Calculated properties

Formula & Symmetry & Case & Functional & Result \\
\hline
ZnCa$_{2}$Ge & P2$_{1}$/m, #11 & - & DFT-r2SCAN & magnetization M 0.00 Bohr magnetons per atom \\
AuPd$_{15}$Sb$_{4}$ & P4/mmm, #123 & - & DFT-r2SCAN & bulk elastic modulus 158 GPa \\
zinc-blende AlP & F-43m & - & G₀W₀@r2SCAN & theoretical E$_{g}$^dir (G0W0+SOC) 4.48 eV; theoretical minimum direct gap minus fundamental gap from G0W0 with spin-orbit coupling 1.83 eV \\
Si$_{2}$Se & Cmcm, #63 & - & r2SCAN, for its lowest face & surface formation energy per unit area 0.04 J m⁻²; ionisation potential (IP) of the facet 4.86 eV \\
Ir5ZnGa4 & P4/mmm & - & DFT-r2SCAN & bulk elastic modulus 245 GPa \\
CuGeAsS & Pca21 & - & DFT-r2SCAN & bulk elastic modulus 75 GPa \\
AlCdSbTe & Pmn2$_{1}$, #31 & - & r2SCAN+rVV10 & crystal density 5.11 g/cm^3; decomposition energy (negative if stable) 6 meV per atom; atomisation energy per atom 2.96 eV atom⁻¹ \\
Sr2FeTaO6 & P21/c & neutral O vacancy & r2SCAN+U & ΔM$_{tot}$ per vacancy 0.00 μ_B \\
Ca$_{3}$Se$_{2}$S & Immm, #71 & - & DFT-r2SCAN & crystal density 3.42 g/cm^3; decomposition energy (negative if stable) 8 meV per atom; atomisation energy per atom 4.74 eV atom⁻¹ \\
LuAlB4 & Cmmm & - & DFT-r2SCAN & E$_{f}$ -0.54 eV atom⁻¹ \\
Ti$_{4}$N & C2/m, #12 & - & DFT-r2SCAN & E$_{f}$ -0.86 eV atom⁻¹ \\
InCdAgS$_{3}$ & P2$_{1}$, #4 & - & an optimally tuned hybrid with spin-orbit coupling & theoretical energy gap 2.11 eV \\
RuGaO$_{4}$ & P2$_{1}$/c, #14 & - & DFT-HSE06 & theoretical E$_{g}$^dir 1.79 eV \\
Ti$_{2}$Ge & P6$_{3}$/mmc, #194 & - & DFT-r2SCAN & volume 15.6 Å³ per atom \\
(11$\bar{2}$)-oriented ordered Hf$_{0.75}$Ti$_{0.25}$O$_{2}$ surface & P$\bar{1}$, #2 & - & DFT-r2SCAN & E$_{surf}$ 1.26 J m⁻² \\
(10$\bar{1}$1)-oriented VTiBa$_{2}$S$_{6}$ surface & P$\bar{3}$m1, #164 & - & DFT-r2SCAN & E$_{surf}$ 0.35 J m⁻² \\
WNi & P21/m & - & DFT-r2SCAN & crystal density 15.43 g/cm^3; decomposition energy (negative if stable) 107 meV per atom; atomisation energy per atom 6.25 eV atom⁻¹; density of states at the Fermi energy 0.84 per eV per atom \\
Y3Cu4W8SbO32 & C2 & - & DFT-HSE06 & magnetization M 0.00 Bohr magnetons per atom \\
BaAuSn3 & I4mm & (110) surface & DFT (LDA) & work function Φ 3.76 eV \\
Sc8ZrN6 & C2/m & rich: N & DFT-r2SCAN & surface energy of the most stable facet and termination in the N-rich limit 1.35 J m⁻²; WF of the most easily formed facet in its most stable termination at the nitrogen-rich chemical potential limit 2.40 eV \\
Ti$_{3}$Se$_{2}$S$_{4}$ & P3m1, #156 & - & r2SCAN+D4 & volume 20.4 Å³ per atom \\
CoTe$_{7}$Se$_{8}$O$_{32}$ & P1, #1 & - & HSEsol & theoretical energy gap 1.14 eV \\
MnLaSi$_{2}$ & Cmcm, #63 & - & DFT-r2SCAN & elongation of the Wulff shape 1.016; flatness of the equilibrium crystal habit 1.22; percentage area of the main crystallographic form in the equilibrium habit 40 %; area-averaged γ of the equilibrium crystal shape (ECS) 1.08 J m⁻²; formation energy ΔE$_{f}$ for a 5 nm crystallite -0.489 eV atom⁻¹; degree of sphericity of the equilibrium crystal habit 0.92 \\
Al$_{4}$Ca & I4/mmm, #139 & - & r2SCAN+rVV10 & magnetization M 0.00 Bohr magnetons per atom \\